Formula	Symmetry	Case	Theory	Remark	Result
Fe2MnNi8Pd	P4mm, no. 99	uniaxially strained by +1.5% along [001]	PET-OMat-S (machine-learned potential)	-	strain energy per atom 1.108 meV atom⁻¹; axial stress under uniaxial loading (tensile positive) 2.114 GPa
RuSiZr	P-62m, no. 189	(11-20)-plane biaxial strain: +1%	PET-MAD-S 1.6 (machine-learned potential)	-	strain energy per atom 3.315 meV atom⁻¹; average in-plane normal stress (+ tensile, − compressive) 3.227 GPa
AlGaIn2Sb4	Pm, no. 6	(100)-plane biaxial strain: -0.8%	PBEsol	-	strain energy per atom 0.915 meV atom⁻¹; average in-plane normal stress (+ tensile, − compressive) -0.569 GPa
GaMg2Ni3	R-3m, no. 166	uniaxially strained by +1.5% along [1-100]	SevenNet-l3i5 (machine-learned potential)	-	strain energy per atom 1.139 meV atom⁻¹; axial stress under uniaxial loading (tensile positive) 1.740 GPa
ordered Ge0.3Si0.7	R3m, no. 160	(0001)-plane biaxial strain: +1%	Tersoff (force field)	-	strain energy per atom 2.656 meV atom⁻¹; average in-plane normal stress (+ tensile, − compressive) 2.010 GPa
MoReTe4	C2/m, no. 12	uniaxially strained by -1.2% along [010]	rev-vdW-DF2	doubtful	strain energy per atom 1.027 meV atom⁻¹
BaGaGeH	P3m1	+4.5% biaxial strain in the (11-20) plane	WC	-	strain energy per atom 24.46 meV atom⁻¹; average in-plane normal stress (+ tensile, − compressive) 3.885 GPa
CrFe3O6	R3, no. 146	(0001) in-plane biaxial strain of +2%, no out-of-plane cell relaxation	rigid-ion Morse (force field)	-	strain energy per atom 12.61 meV atom⁻¹; average in-plane normal stress (+ tensile, − compressive) 10.11 GPa
Cs2F6Si	Fm-3m, no. 225	uniaxially strained by +1% along [111]	r²SCAN+D3(BJ)	-	strain energy per atom 0.126 meV atom⁻¹; axial stress under uniaxial loading (tensile positive) 0.202 GPa
HfSe8Ti2Zr	Pmm2, no. 25	(001)-plane biaxial strain: +1%	PBEsol	-	strain energy per atom 2.719 meV atom⁻¹; average in-plane normal stress (+ tensile, − compressive) 1.890 GPa
MgCuP	Pnma	+1.8% shear strain between [001] and [010]	SevenNet-l3i5 (machine-learned potential)	-	strain energy per atom 0.496 meV atom⁻¹; shear stress 0.593 GPa
PbS2V	P63/mmc, no. 194	(11-20)-plane biaxial strain: -2%	r2SCAN	-	strain energy per atom 10.59 meV atom⁻¹; average in-plane normal stress (+ tensile, − compressive) -4.251 GPa
L10 HgPd	-	(001) in-plane biaxial strain of +4.5%, no out-of-plane cell relaxation	PET-OMat-S (machine-learned potential)	-	strain energy per atom 45.68 meV atom⁻¹; average in-plane normal stress (+ tensile, − compressive) 7.897 GPa
Mn3Co3Pt2	P4mm	+1% biaxial strain in the (001) plane	r2SCAN	not the ground state; doubtful	strain energy per atom 0.707 meV atom⁻¹
In8S3Se4Te	P3m1, no. 156	uniaxially strained by -1% along [1-100]	r²SCAN+D3(BJ)	-	strain energy per atom 0.573 meV atom⁻¹; axial stress under uniaxial loading (tensile positive) -0.620 GPa
FeO6Sr2Ti	Fm-3m, no. 225	uniaxially strained by -1.5% along [110]	PET-OMat-S (machine-learned potential)	-	strain energy per atom 1.346 meV atom⁻¹; axial stress under uniaxial loading (tensile positive) -2.518 GPa
HfS2Se2Sn	-	two-dimensional (2D) nanosheet, in-plane uniaxial ε = +2%, ⊥ shortest lattice translation	r2SCAN	-	strain energy per atom 2.662 meV atom⁻¹; in-plane uniaxial stress (+ tensile, − compressive) 1.054 N/m
ilmenite-type MnO3Sn	-	shear strain of +1.5% between the [11-20] and [0001] directions	SevenNet-l3i5 (machine-learned potential)	not the ground state	strain energy per atom 0.314 meV atom⁻¹; shear stress 0.535 GPa
BaO6SrZr2	Pmm2, no. 25	uniaxially strained by -3% along [100]	PET-OMat-S (machine-learned potential)	-	strain energy per atom 10.54 meV atom⁻¹; axial stress under uniaxial loading (tensile positive) -7.032 GPa
wurtzite CuCl	P63mc	+0.5% biaxial strain in the (0001) plane	PW91	-	strain energy per atom 0.177 meV atom⁻¹; average in-plane normal stress (+ tensile, − compressive) 0.282 GPa
LaSi4Ti3	Pm, no. 6	(010)-plane biaxial strain: -2.4%	MACE-MPA-0 (machine-learned potential)	-	strain energy per atom 12.90 meV atom⁻¹; average in-plane normal stress (+ tensile, − compressive) -5.034 GPa
SiTi	Cmmm, no. 65	(100)-plane biaxial strain: +1%	PET-OMat-S (machine-learned potential)	-	strain energy per atom 1.445 meV atom⁻¹; average in-plane normal stress (+ tensile, − compressive) 1.645 GPa
B2Fe3Ni	Fmm2, no. 42	(001)-plane biaxial strain: -2%	PET-OMat-S (machine-learned potential)	-	strain energy per atom 9.410 meV atom⁻¹; average in-plane normal stress (+ tensile, − compressive) -8.572 GPa
CsCl-type RuSi	Pm-3m	+2% biaxial strain in the (001) plane, other dimensions held	PBE	-	strain energy per atom 18.17 meV atom⁻¹; average in-plane normal stress (+ tensile, − compressive) 11.12 GPa
high quartz (O2Si)	-	uniaxially strained by +0.5% along [0001]	BKS (force field)	-	strain energy per atom 0.112 meV atom⁻¹; axial stress under uniaxial loading (tensile positive) 0.522 GPa
CN3Ti8	P2/m, no. 10	uniaxially strained by +3% along [010]	GFN1-xTB (tight binding)	doubtful: it relaxed to a cell whose proportions differ from the given one's by over 8%	strain energy per atom 7.481 meV atom⁻¹; axial stress under uniaxial loading (tensile positive) 6.082 GPa
As3GaIn3P	Pm, no. 6	(100)-plane biaxial strain: -1.2%	PBEsol	-	strain energy per atom 2.116 meV atom⁻¹; average in-plane normal stress (+ tensile, − compressive) -1.065 GPa
GaAl3As4	Amm2	-1.5% uniaxial strain along [100]	PBEsol	-	strain energy per atom 1.797 meV atom⁻¹; axial stress under uniaxial loading (tensile positive) -1.682 GPa
AgAlS2	P3m1, no. 156	+2% axial strain along [1-100] at fixed cross-section	AM05	-	strain energy per atom 2.672 meV atom⁻¹; axial stress under uniaxial loading (tensile positive) 2.405 GPa
Ag4Na4SSeTe2	I4mm, no. 107	(001) in-plane biaxial strain of +3.6%, no out-of-plane cell relaxation	PET-OMat-S+D3(BJ) (machine-learned potential)	-	strain energy per atom 14.20 meV atom⁻¹; average in-plane normal stress (+ tensile, − compressive) 2.544 GPa
Ni6Pd	Immm, no. 71	(010)-plane biaxial strain: +1.6%	MEAM (force field)	-	strain energy per atom 3.651 meV atom⁻¹; average in-plane normal stress (+ tensile, − compressive) 3.095 GPa
4H-Cu	-	uniaxially strained by +0.5% along [11-20]	PBE	doubtful: it includes the strain energy of another functional's geometry	strain energy per atom -1.577 meV atom⁻¹